DFT results

Cs4HClBr2 (P2/m), I substituting for Br (site 2 of 2), 1 in 8 by HSE06 -> unit-cell edge length a 8.689 angstrom, lattice constant b 5.017 angstrom, lattice parameter c 8.732 angstrom, avg. dopant–NN distance (6 neighbors) 3.806 angstrom, change in cell volume per atom 0.994 %
barium niobium oxide Ba2Nb5O9 (P4/mmm) by OFR2 -> density of states N(E) averaged over approximately EF ± 0.4 eV 0.186 states/eV per atom
SnCd2GeAs4 (I-42m), neutral interstitial copper (Cu_i), 32 atoms per supercell by SCAN+rVV10 -> density of states N(E) averaged over approximately EF ± 0.4 eV 0.136 states/eV per atom
LiYbPb intermetallic (P-6m2) by r²SCAN (remark: doubtful) -> density of states N(E) averaged over approximately EF ± 0.2 eV 6.266 states/eV per atom